Calculated properties

PBEsol gives monoclinic Ge2Si3Sn (space group Cm) a GH of 48.54 GPa, a VRH Young's modulus of 119.5 GPa, an isotropic Poisson ratio (VRH) of 0.231, an empirically estimated Vickers hardness of 7.329 GPa, a longitudinal wave velocity of the polycrystalline aggregate of 5.748 km/s and an aggregate shear-wave velocity VS of 3.401 km/s.